V2Ni [Fm-3m] (at 3 GPa) was studied in WC, where its electronic DOS in a window of about ±0.2 eV centered on the Fermi energy equals 1.874 states/eV per atom and its mean magnitude of the group velocity on the Fermi surface equals 2.372 10⁵ m/s.

Within PBEsol, LiBiO2 [R-3m] is found to have a density ρ of 7.751 g/cm3, an average nearest-neighbor distance of 2.357 angstrom, an a of 3.430 angstrom, a cell length c of 15.64 angstrom and a ⟨dNN⟩ (Li site, 6-fold coordination) of 2.342 angstrom.

Within GFN1-xTB (tight binding), W2Mo2Se7Te [Pm] (+2% biaxial strain in the (001) plane) is found to have a strain-induced change in total energy of 7.777 meV/atom and a mean in-plane normal stress in the tension-positive convention of 3.107 GPa.

In3AlGaN2Sb3 [Cm] was studied in r2SCAN, where its calculated bandgap equals 0.00 eV.